Calculated properties

optB88-vdW predicts that rhombohedral Cu$_{2}$AuLa (R3m, No. 160) (remark: doubtful: it includes the strain energy of another functional's geometry) has a formation energy of -0.40 eV/atom.
DFT (LDA) predicts that 3R-NbS2 (R3m) (+2% uniaxial strain along [11-20]) (remark: doubtful: the average over energy may be far from the value at the Fermi level itself, and can even change the other way) has a DOS near E$_{F}$ (about ±0.2 eV) of 0.896 states/eV per atom.